Crystal & Case & Theory & Remark & Result \\
\hline
amorphous In-Zn oxide (In:Zn = 1:2) & Zn atom (bonded to 5 O; 2.42 Å from the defect) at interstitial H (charge -1; as a hydroxyl; nearest metals Zn at 2.4 Å, Zn at 2.4 Å, Zn at 2.4 Å, Zn at 2.4 Å and In at 2.5 Å) & r²SCAN & such values missed their lab check; a learned potential made the glass; it may ionize in a larger cell; metals trap two of the electrons, and in HSE06 such forms are almost never as stable as charge +1 & nuclear quadrupole coupling constant C_Q of ⁶⁷Zn -11.1 MHz; electric field gradient asymmetry parameter 0.69 \\
amorphous indium gallium zinc oxide with an atomic ratio of In:Ga:Zn = 1:3:6 & Zn atom (bonded to 5 O; 3.21 Å from the defect) at an O vacancy (charge 0; the missing O was bonded to 1 Ga and 3 Zn; nearest metals Zn at 1.5 Å, Ga at 2.2 Å, Zn at 2.4 Å, Zn at 2.6 Å and Ga at 3.1 Å) & LAK on r2SCAN geometries & such values missed their lab check; a learned potential made the glass; it may ionize in a larger cell & nuclear quadrupole coupling constant C_Q of ⁶⁷Zn 13.9 MHz \\
amorphous In-Ga-Zn oxide (In:Ga:Zn = 1:4:1) & Zn atom (bonded to 4 O at 1.91 to 1.98 Å), defect-free, quenched sample 7 & r2SCAN with semicore states & such values missed their lab check; a learned potential made the glass & nuclear quadrupole coupling constant C_Q of ⁶⁷Zn 17.9 MHz \\
amorphous indium gallium zinc oxide with an atomic ratio of In:Ga:Zn = 3:2:1 & Zn atom (with a share of the trapped electrons; neighbours O at 1.96, 2.06 and 2.16 Å; nearest metal Ga at 2.33 Å; 1.83 Å from the defect) at an O vacancy holding one H (charge -1; as H on metal; the missing O was bonded to 1 In, 1 Ga and 2 Zn; nearest metals Ga at 1.8 Å, Zn at 1.8 Å, In at 2.4 Å, Zn at 2.4 Å and Ga at 2.6 Å) & HSE06 on r2SCAN geometries & such values missed their lab check; a learned potential made the glass; it may ionize in a larger cell; metals trap two of the electrons, and in HSE06 such forms are almost never as stable as charge +1; the sign means little, as η is near 1 & nuclear quadrupole coupling constant C_Q of ⁶⁷Zn -27.9 MHz; electric field gradient asymmetry parameter 0.91 \\
amorphous In-Ga-Zn oxide (In:Ga:Zn = 3:1:2) & Zn atom (neighbours O at 1.88, 1.92 and 1.94 Å; H at 1.85 Å; nearest metal Ga at 2.88 Å; 1.85 Å from the defect) at an O vacancy holding one H (charge +1; as H on metal; the missing O was bonded to 1 In and 2 Zn; nearest metals Zn at 1.9 Å, Zn at 2.0 Å, In at 2.1 Å, In at 3.3 Å and Ga at 3.4 Å) & r²SCAN & such values missed their lab check; a learned potential made the glass; the sign means little, as η is near 1 & nuclear quadrupole coupling constant C_Q of ⁶⁷Zn 24.0 MHz; electric field gradient asymmetry parameter 0.89 \\
amorphous Ga-Zn-O with Ga:Zn = 2:1 & Zn atom (with a share of the trapped electrons; neighbours O at 2.05, 2.05 and 2.09 Å; nearest metal Ga at 2.54 Å; 2.11 Å from the defect) at an O vacancy holding one H (charge -1; as H on metal; the missing O was bonded to 2 Ga and 2 Zn; nearest metals Ga at 1.8 Å, Zn at 2.1 Å, Zn at 2.1 Å, Ga at 2.4 Å and Ga at 3.3 Å) & LAK on r2SCAN geometries & such values missed their lab check; a learned potential made the glass; metals trap two of the electrons; includes a lasting rearrangement of the glass & nuclear quadrupole coupling constant C_Q of ⁶⁷Zn -13.5 MHz; electric field gradient asymmetry parameter 0.48 \\
amorphous In-Zn oxide (In:Zn = 2:1) & Zn atom (bonded to 4 O; 3.34 Å from the defect) at an O vacancy holding two H (charge 0; as two H on metals; the missing O was bonded to 4 In; nearest metals In at 2.1 Å, In at 2.3 Å, In at 2.4 Å, In at 2.8 Å and Zn at 3.7 Å) & LAK on r2SCAN geometries & such values missed their lab check; a learned potential made the glass & nuclear quadrupole coupling constant C_Q of ⁶⁷Zn -22.6 MHz \\
amorphous Ga-Zn-O with Ga:Zn = 1:5 & Zn atom (bonded to 4 O; to 3 O without the defect; 3.98 Å from the defect) at an O vacancy (charge 0; the missing O was bonded to 1 Ga and 3 Zn; nearest metals Zn at 1.6 Å, Ga at 1.6 Å, Zn at 2.4 Å, Zn at 2.4 Å and Ga at 3.2 Å) & r²SCAN & such values missed their lab check; a learned potential made the glass & nuclear quadrupole coupling constant C_Q of ⁶⁷Zn -39.6 MHz; electric field gradient asymmetry parameter 0.74 \\
amorphous Ga-Zn oxide (Ga:Zn = 1:1) & Zn atom (bonded to 5 O; to 4 O without the defect; 3.97 Å from the defect) at interstitial H (charge -1; as H on metal; nearest metals Zn at 1.6 Å, Zn at 1.7 Å, Ga at 3.2 Å, Ga at 3.2 Å and Ga at 3.5 Å) & LAK on r2SCAN geometries & such values missed their lab check; a learned potential made the glass; usually not the lowest form at this charge; includes a lasting rearrangement of the glass & nuclear quadrupole coupling constant C_Q of ⁶⁷Zn -21.2 MHz \\
amorphous In-Zn-O with In:Zn = 1:3 & Zn atom (bonded to 4 O; 2.90 Å from the defect) at an O vacancy (charge 0; the missing O was bonded to 2 In and 2 Zn; nearest metals In at 1.5 Å, In at 2.0 Å, Zn at 2.5 Å, Zn at 2.9 Å and Zn at 3.0 Å) & LAK on r2SCAN geometries & such values missed their lab check; a learned potential made the glass; includes a lasting rearrangement of the glass & nuclear quadrupole coupling constant C_Q of ⁶⁷Zn -16.7 MHz \\
amorphous In-Zn-O with In:Zn = 1:1 & Zn atom (bonded to 4 O; 3.99 Å from the defect) at an O vacancy (charge +2; the missing O was bonded to 2 In and 2 Zn; nearest metals In at 2.2 Å, Zn at 2.3 Å, Zn at 2.5 Å, In at 2.7 Å and Zn at 2.9 Å) & HSE06 on r2SCAN geometries & such values missed their lab check; a learned potential made the glass; includes a lasting rearrangement of the glass & nuclear quadrupole coupling constant C_Q of ⁶⁷Zn 16.9 MHz \\
amorphous indium gallium zinc oxide with an atomic ratio of In:Ga:Zn = 2:3:1 & Zn atom (bonded to 4 O; 1.75 Å from the defect) at an O vacancy with one H 4.2 Å away (charge -1; as H on metal; the missing O was bonded to 2 In and 2 Ga; the metals nearest to the vacant site are In at 1.6 Å, Zn at 1.8 Å, Ga at 1.9 Å, Ga at 3.1 Å and Ga at 3.6 Å) & LAK on r2SCAN geometries & such values missed their lab check; a learned potential made the glass; it may ionize in a larger cell; metals trap two of the electrons, and in HSE06 such forms are almost never as stable as charge +1 & nuclear quadrupole coupling constant C_Q of ⁶⁷Zn -15.4 MHz \\